Simulation summary

We ran DFT-PBEsol on Ga on the Si site in lanthanum platinum silicide (LaPt3Si) (space group Pmm2) (1 in every 6 substituted) (remark: doubtful: it relaxed to a cell whose proportions differ from the given one's by over 8%) and found that its substitution energy is 0.83 eV.
When Sn on the Sb site in orthorhombic zinc monoantimonide (space group Pbca) (1 in every 16 substituted) is calculated with DFT (r2SCAN), the substitution energy is 0.76 eV.